Computed values

When the Co-Pd compound Co8Pd in I4/mmm, tetragonal is calculated with r2SCAN meta-GGA, the atomic volume is 11.4 A^3/atom. We ran r2SCAN meta-GGA on the calcium tin selenide Ca2SnSe4 in Pnma, orthorhombic and found that its atomic volume is 30.6 A^3/atom.